Computed values

## Mo [Im-3m], Mn_Mo-O_i pair, 108-atom host supercell, defects separated by 1.88 Å, no host atom adjacent to both, 5 molybdenum atoms next to the oxygen
RPBE on rescaled r²SCAN geometries results
remark: not checked against measurements; the functionals find different magnetic states
binding energy (positive if they attract): 0.797 eV